GGA-PBEsol run on cubic Al2Ru3La5 [No. 199], Fe-for-Ru substitution (Fe_Ru), 1/12 substitution (remark: doubtful) finished: ΔE_sub = 0.98 eV
GGA-PBEsol run on Fe2CoAl [Pmmm], Si substituting for Al, 1 in 8 finished: ΔE_sub = -0.68 eV
HSE run on tetragonal PdCs2H2 [No. 139], Ba-for-Cs substitution (Ba_Cs), 1/10 substitution finished: ΔE_sub = -0.30 eV
DFT-LDA run on orthorhombic ordered In0.4Ga0.6Sb [No. 22], Se-for-Sb substitution (Se_Sb) (next to 4 In and 2 Sb), 1/15 substitution (remark: doubtful: it includes the strain energy of another functional's geometry) finished: ΔE_sub = -0.59 eV
r²SCAN run on tetragonal Pd8Sc2Te [No. 123], Ta-for-Sc substitution (Ta_Sc), 1/6 substitution finished: ΔE_sub = 1.61 eV
HSE run on hexagonal CuAgK2Te2 [No. 187], Ra-for-K substitution (Ra_K), 1/8 substitution (remark: doubtful: it includes the strain energy of another functional's geometry) finished: ΔE_sub = 0.32 eV
HSE run on trigonal WTaGe [No. 157], Ti-for-Ta substitution (Ti_Ta), 1/9 substitution finished: ΔE_sub = -0.38 eV
r²SCAN run on orthorhombic NbTaGe [No. 62], Si-for-Ge substitution (Si_Ge), 1/8 substitution finished: ΔE_sub = -0.50 eV
r2SCAN+D3(BJ) run on rhombohedral AlIn6P6As [No. 160], Zn-for-In substitution (Zn_In) (site 1 of 6), 1/18 substitution (remark: doubtful) finished: ΔE_sub = 0.73 eV
MACE-MPA-0 (machine-learned potential) run on tetragonal SnPd5P [No. 123], Sb-for-Sn substitution (Sb_Sn), 1/4 substitution finished: ΔE_sub = 0.52 eV
GGA-PBEsol run on trigonal Ga5IrZr3 [No. 157], Al-for-Ga substitution (Al_Ga) (12-fold site), 1/15 substitution finished: ΔE_sub = -0.24 eV
WC run on monoclinic CdMg2Se3 [No. 9], As-for-Se substitution (As_Se) (site 2 of 3), 1/18 substitution (remark: doubtful: it includes the strain energy of another functional's geometry) finished: ΔE_sub = 2.85 eV
r²SCAN run on cubic SnRh7 [No. 225], Pb-for-Sn substitution (Pb_Sn), 1/4 substitution finished: ΔE_sub = 1.39 eV
r2SCAN+rVV10 run on NiAs-type ScTe [No. 194], Pb-for-Sc substitution (Pb_Sc), 1/24 substitution finished: ΔE_sub = 2.88 eV
r²SCAN run on trigonal MoTiN2 [No. 164], O-for-N substitution (O_N), 1/18 substitution finished: ΔE_sub = -1.85 eV
HSE06+D3(BJ) run on trigonal SnNbS3Se [No. 156], Pb-for-Sn substitution (Pb_Sn) (next to 6 S), 1/6 substitution (remark: doubtful: it includes the strain energy of another functional's geometry) finished: ΔE_sub = 1.76 eV
MS0 run on zircon-type ZrSiO4, Se-for-O substitution (Se_O), 1/32 substitution (remark: doubtful: it includes the strain energy of another functional's geometry) finished: ΔE_sub = 7.03 eV
PET-OMAD-S (machine-learned potential) run on monoclinic Ru7Mo3Nb4 [No. 10], W-for-Mo substitution (W_Mo) (8-fold site), 1/6 substitution finished: ΔE_sub = -0.13 eV
HSE run on chalcopyrite GaCuTe2, As-for-Cu substitution (As_Cu), 1/8 substitution (remark: doubtful: it includes the strain energy of another functional's geometry) finished: ΔE_sub = 2.53 eV
r2SCAN+rVV10 run on orthorhombic Au4Tl2S3 [No. 59], Pb-for-Au substitution (Pb_Au) (site 2 of 2), 1/16 substitution finished: ΔE_sub = 0.82 eV
GGA-PBEsol run on cubic Ga4As3Bi [No. 215], Sn-for-Bi substitution (Sn_Bi), 1/4 substitution (remark: doubtful) finished: ΔE_sub = 0.18 eV
r²SCAN run on hexagonal Li2Sb [No. 190], Ge-for-Sb substitution (Ge_Sb) (11-fold site), 1/12 substitution (remark: doubtful) finished: ΔE_sub = 1.47 eV
HSE run on Mg3Cd3S2Te4 [P1], Se substituting for Te (site 3 of 4), 1 in 12 (remark: doubtful: it includes the strain energy of another functional's geometry) finished: ΔE_sub = -0.47 eV
GGA-PBEsol run on LaAg5 [P6/mmm], Cu substituting for Ag (6-fold site), 1 in 30 finished: ΔE_sub = 0.22 eV